Simulation summary

crystal; space group; method; result
TaRhPtCu; I-4m2, No. 119; r²SCAN; "Ta-5d N(EF) per eV per Ta atom 0.56; Rh-4d N(EF) per eV per Rh atom 0.33; Pt-5d N(EF) per eV per Pt atom 0.18; Cu-3d N(EF) per eV per Cu atom 0.12"
TlAg2MnBr6; R3, No. 146; r2SCAN+U+rVV10; "Tl-6s N(EF) per eV per Tl atom 0.11; Tl-6p N(EF) per eV per Tl atom 0.012; Ag-4d N(EF) per eV per Ag atom 0.69; Mn-3d N(EF) per eV per Mn atom 0.064; Br-4p N(EF) per eV per Br atom 0.55"
Ca2ZnSn; P21/m, No. 11; r²SCAN; "Ca-3d N(EF) per eV per Ca atom 0.050; Zn-3d N(EF) per eV per Zn atom 0.001; Sn-5s N(EF) per eV per Sn atom 0.001; Sn-5p N(EF) per eV per Sn atom 0.081"
Ca2Pt3Ge2; C2/m; r²SCAN; "Ca-3d N(EF) per eV per Ca atom 0.25; Pt-5d N(EF) per eV per Pt atom 0.26; Ge-4s N(EF) per eV per Ge atom 0.032; Ge-4p N(EF) per eV per Ge atom 0.45"
Sc4ZnC2S; P-6m2, No. 187; r²SCAN; "Sc-3d N(EF) per eV per Sc atom 0.28; Zn-3d N(EF) per eV per Zn atom 0.004; C-2p N(EF) per eV per C atom 0.016; S-3p N(EF) per eV per S atom 0.011"
Ga5Ge; Cmmm, No. 65; r²SCAN; "Ga-4s N(EF) per eV per Ga atom 0.11; Ga-4p N(EF) per eV per Ga atom 0.23; Ge-4s N(EF) per eV per Ge atom 0.072; Ge-4p N(EF) per eV per Ge atom 0.34"
Sc2GeS; R-3m, No. 166; r²SCAN; "Sc-3d N(EF) per eV per Sc atom 0.25; Ge-4s N(EF) per eV per Ge atom 0.001; Ge-4p N(EF) per eV per Ge atom 0.22; S-3p N(EF) per eV per S atom 0.040"
K2TlTeS; P21/m, No. 11; r2SCAN+rVV10; "Tl-6s N(EF) per eV per Tl atom 0.15; Tl-6p N(EF) per eV per Tl atom 0.060; Te-5s N(EF) per eV per Te atom 0.014; Te-5p N(EF) per eV per Te atom 0.25; S-3p N(EF) per eV per S atom 0.083"
ZrNi4Al2; P21/m, No. 11; r²SCAN; "Zr-4d N(EF) per eV per Zr atom 0.58; Ni-3d N(EF) per eV per Ni atom 0.49; Al-3p N(EF) per eV per Al atom 0.32"
TiNb2In; P4/mmm, No. 123; r²SCAN; "Ti-3d N(EF) per eV per Ti atom 1.51; Nb-4d N(EF) per eV per Nb atom 1.09; In-5s N(EF) per eV per In atom 0.028; In-5p N(EF) per eV per In atom 0.28"
La2NiPdP2; P-6m2, No. 187; r²SCAN; "La-5d N(EF) per eV per La atom 0.45; La-4f N(EF) per eV per La atom 0.036; Ni-3d N(EF) per eV per Ni atom 0.10; Pd-4d N(EF) per eV per Pd atom 0.13; P-3p N(EF) per eV per P atom 0.12"
La3Ni2PdSn3; P-62m, No. 189; r²SCAN; "La-5d N(EF) per eV per La atom 0.37; La-4f N(EF) per eV per La atom 0.031; Ni-3d N(EF) per eV per Ni atom 0.22; Pd-4d N(EF) per eV per Pd atom 0.11; Sn-5s N(EF) per eV per Sn atom 0.021; Sn-5p N(EF) per eV per Sn atom 0.16"
VMn2Co; P4/mmm; r²SCAN; "V-3d N(EF) per eV per V atom 0.75; Mn-3d N(EF) per eV per Mn atom 0.21; Co-3d N(EF) per eV per Co atom 0.52"
CuNiIO6; P42nm, No. 102; r²SCAN; "Cu-3d N(EF) per eV per Cu atom 0.034; Ni-3d N(EF) per eV per Ni atom 0.13; I-5p N(EF) per eV per I atom 0.003; O-2p N(EF) per eV per O atom 0.030"
Hg5TeSe4; P3m1, No. 156; r2SCAN+rVV10; "Hg-5d N(EF) per eV per Hg atom 0.005; Te-5s N(EF) per eV per Te atom 0.00; Te-5p N(EF) per eV per Te atom 0.16; Se-4p N(EF) per eV per Se atom 0.016"
Y3PdSe2; Fddd, No. 70; r²SCAN; "Y-4d N(EF) per eV per Y atom 0.76; Pd-4d N(EF) per eV per Pd atom 0.15; Se-4p N(EF) per eV per Se atom 0.067"